crystal & symmetry & system & measured & method & onset of the high-absorption region (α ≥ 10/μm) [eV] & reflectance (589 nm) [%] & refractive index n (λ = 589 nm) & k (589 nm) & refractive index n (λ = 193 nm) & k (193 nm) \\
\hline
LaF3 & P63/mmc & -2% uniaxial strain along [0001] & unstrained LaF3 (P-3c1): refractive index 1.639 (single crystal, at 325 nm, 300 K) & DFT-PBEsol & 6.819 & 7.542 & 1.757 & 0.000 & 2.130 & 0.007 \\